First-principles data

Calculations on the band of the O-H stretch of OH bonded to Ga (one mode per cell) at the reacting site after the step Ga-O-H* + HfCl4 → Ga-O-HfCl3* + HCl (earlier: GaMe3 binds at O-H and loses Me as CH4, then H2O replaces the grafted group's Me with OH, releasing CH4 (twice)) on (101) surface of α-cristobalite SiO<sub>2</sub> with 4.9 Q³ silanols/nm² (1.6 nm² surface cell) with DFT-PBEsol (remark: not checked against measurements; another conformer than in r2SCAN+rVV10; the product may have lower forms; rough, from few k-points) yield a sum of the two in-plane components of the infrared intensity per cell of 43 km/mol. With DFT-PBEsol, we obtain for the band of the torsion of SH bonded to Ge (one mode per cell) at the reacting site before the step S-H* + HfCl4 → S-HfCl3* + HCl on Ge(100)-(2×1), with one SH and one H on each dimer, and every SH on the same side of the row (1.3 nm² cell) (remark: not checked against measurements) an I<sub>IR</sub> per cell (E ⊥ surface) of 2.5 km/mol. With DFT-PBEsol, we obtain for the band of the antisymmetric N-H stretch of weakly hydrogen-bonded NH2 bonded to Si (one mode per cell) at the reacting site after the step N-H* + N-Hf(NH2)3* → (N)2Hf(NH2)2* + NH3 (earlier: HfCl4 binds at N-H and loses Cl as HCl, then NH3 replaces the grafted group's Cl with NH2, releasing HCl (three times)) on β-Si3N4(0001) with 6.0 NH2 and 6.0 NH per nm² (1.5 nm² cell) (remark: not checked against measurements; the product may have lower forms; rough, from few k-points) a sum of the two in-plane components of the infrared intensity per cell of 54 km/mol. Calculations on the band of the bend of OH bonded to two Hf (the higher in wavenumber of 2 such; 2 modes per cell) at the reacting site before the step O-H* + ZrCl4 → O-ZrCl3* + HCl on hydroxylated (-111) surface of monoclinic HfO<sub>2</sub> with 2.3 terminal OH/nm² and 2.3 bridging OH/nm² (1.3 nm² surface cell) with rev-vdW-DF2 (remark: not checked against measurements) yield an I<sub>IR</sub> per cell (E ⊥ surface) of 1.4 km/mol. Calculations on the band of the S-H stretch of weakly hydrogen-bonded SH bonded to three Zn (2 modes per cell) on zinc-blende ZnS(110), with one H2S for each top Zn, a third of them split into SH and H (1.2 nm² cell) with rev-vdW-DF2 (remark: not checked against measurements) yield an I<sub>IR</sub> per cell (E ⊥ surface) of 5.7 km/mol. Calculations on the band of the symmetric Mo-C stretch of CH3 bonded to three Mo (mixed with the rock of CH3 bonded to three Mo; one mode per cell) at the reacting site before the step Me* → CH2* + H* (earlier: Me is adsorbed alone) on bare (110)-oriented Mo (1.1 nm² surface cell) with DFT-PBEsol (remark: not checked against measurements) yield an I<sub>IR</sub> per cell (E ⊥ surface) of 0.0 km/mol. With r2SCAN+rVV10, we obtain for the band of the bend of CH bonded to two C and Si (mixed with the C-C stretch of CH bonded to two C; the 2nd highest in wavenumber of 3 such; one mode per cell) at the reacting site after the step Si-H* + CoCp2 → Si-C5H5* + CoH(C5H5) on Si(100)-(2×1), with one H on each dimer atom (1.2 nm² cell) (remark: not checked against measurements; the product may have lower forms) an I<sub>IR</sub> per cell (E ⊥ surface) of 0.8 km/mol. Calculations on the band of the O-H stretch of weakly hydrogen-bonded OH bonded to two Al (mixed with the O-H stretch of hydrogen-bonded OH bonded to two Al; one mode per cell) at the reacting site after the step O-H* + SiH2Cl2 → O-SiH2Cl* + HCl on (0001)-oriented α-Al<sub>2</sub>O<sub>3</sub> with a hydroxylated surface (15.3 bridging OH sites/nm²) (1.4 nm² surface cell) with DFT-PBEsol (remark: not checked against measurements; the product may have lower forms; rough, from few k-points) yield a sum of the two in-plane components of the infrared intensity per cell of 110 km/mol. Calculations on the band of the Ti-Cl stretch of Cl bonded to Ti (mixed with the Ti-O stretch of OH bonded to Ga and Ti; the higher in wavenumber of 2 such; one mode per cell) at the reacting site after the step O-H* + TiCl4 → O-TiCl3* + HCl on amorphous InGaZnO4 with 6.9 OH per nm² (1.2 nm² cell) with r2SCAN+rVV10 (remark: not checked against measurements; one small patch, and a learned potential made the glass; the product may have lower forms) yield an I<sub>IR</sub> per cell (E ⊥ surface) of 16 km/mol. Calculations on the band of the C-H stretch of CH bonded to two C and O (one mode per cell) at the reacting site after the step AlMe2(OiPr) → AlMe(OiPr)* + Me* on bare (0001)-oriented Ru (1.0 nm² surface cell) with r2SCAN+rVV10 (remark: not checked against measurements; the product may have lower forms) yield an I<sub>IR</sub> per cell (E ⊥ surface) of 3.7 km/mol.